Calculated properties

compound & space group & theory & G [GPa] & Young's modulus (Y) [GPa] \\
\hline
Ta5Se8 & C2/m & r2SCAN+rVV10 & 37 & 95 \\
MnOsAl3 & P4/mmm & r2SCAN & 95 & 236 \\
Sn3AgPt2Zr2Tm & P3m1, trigonal & r2SCAN+rVV10 & 62 & 159 \\
Ti2MnO5 & Cmcm, orthorhombic & r2SCAN+U & 66 & 176 \\
WVTi2C4 & I-4m2, tetragonal & r2SCAN & 226 & 541 \\
NiLiPO4 & Imma, orthorhombic & r2SCAN+U & 89 & 226 \\
Ta3InSe2 & P4/mmm, tetragonal & PBEsol & 38 & 98 \\
TiTe5 & Cmcm & r2SCAN+D4 & 11 & 28 \\
SbAsS3 & P21 & r2SCAN+rVV10 & 8 & 20 \\
Be2SiS4 & I-4 & r2SCAN & 52 & 125 \\
La3NaO4 & Pm-3m, cubic & r2SCAN & 60 & 156 \\
MgCu9Sn2 & P-4m2 & r2SCAN & 47 & 126 \\